We ran TM on W2Co3Al [Cmmm, #65] (-3.6% biaxial strain in the (001) plane, other dimensions held) and found that its density of states within about 0.2 eV of the Fermi energy is 0.745 states/eV per atom.
We ran DFT-PBEsol on MgZn2Ga2O6 [R3m, #160] and found that its harmonic average of the effective mass of holes over crystal directions is 1.337 m_0, its shear modulus (VRH average) is 49.10 GPa, its E_Hill is 133.8 GPa, its second-order elastic constant C11 is 233.8 GPa and its second-order elastic constant C12 is 153.9 GPa.
We ran DFT-r2SCAN on BaCa2Sb2 [P-3m1, #164] and found that its CBM effective mass is 0.54 m_0.
When MgNiSi [P4/nmm, #129] is calculated with DFT-PBEsol, the cell volume per atom is 14.8 Å³ per atom.
We ran HSE06+BSE on CsRbSrS2O8 [R3m, #160] (on the lattice of CsRbSrSe2O8) and found that its Eb (lowest direct exciton) is 1.154 eV and its n(589 nm) with excitonic effects is 1.661.
When magnesium telluride (MgTe) [P3m1, #156] is calculated with DFT-PBEsol, the lowest Γ-point phonon frequency excluding acoustic modes (imaginary reported as negative) is 21.85 cm-1, the average high-frequency dielectric constant is 5.601, the isotropically averaged refractive index n(λ → ∞) is 2.367 and the birefringence n∥ − n⊥ relative to the optic axis is 0.018.
We ran MACE-MPA-0 (machine-learned potential) on RbVCl6 [F-43m, #216] and found that its cell volume per atom is 32.2 Å³ per atom.
We ran DFT-PBEsol on KHI2 [I4/mcm] and found that its static dielectric constant κ is 8.9.
When MoGeSi [F222, #22] is calculated with HISS, the calculated bandgap is 0.00 eV.
When Ti5GaAl4 [P4/mmm, #123] is calculated with DFT-HSE06 (remark: doubtful: it includes the strain energy of another functional's geometry), the E_f is -0.47 eV atom⁻¹.
When BaZn [P4/mmm, #123] (on the lattice of BaMg) is calculated with DFT-r2SCAN, the density of states within about 0.2 eV of the Fermi energy is 0.858 states/eV per atom, the average Fermi velocity is 5.453 10⁵ m/s, the direction-averaged ωp is 4.250 eV, the ωp (basal plane) is 4.254 eV, the ħω_p,c is 4.241 eV and the product of resistivity and electron mean free path, averaged over directions is 17.01 10⁻¹⁶ Ω m².
We ran HISS on CaCd2ZnS4 [R3m, #160] and found that its cell volume per atom is 25.0 Å³ per atom.
When CaPdO3 [Cmcm, #63] is calculated with DFT (LDA), the CBM effective mass is 0.96 m_0.
When KH2I [P2_1/m, #11] is calculated with r2SCAN+D3(BJ), the calculated bandgap is 5.10 eV.
When AlSiO3 [P-31m, #162] is calculated with DFT (LDA), the harmonic average of the effective mass of holes over crystal directions is 0.825 m_0.
We ran SCAN+rVV10 on Rb2PtP2 [Cmcm, #63] (on the lattice of Cs2PtP2) and found that its calculated lowest direct bandgap is 1.042 eV.